Calculated properties

Crystal	Space group	Method	Theoretical VBM–CBM gap [eV]
orthorhombic Mg2GaPN4	No. 31	HSE06	4.05
monoclinic Ca5ZnO6	No. 12	HSE06	5.15
Li2CdTiO4	P2/c	r²SCANh	4.23
cubic Li2HgPb	No. 225	r²SCAN+rVV10	0.00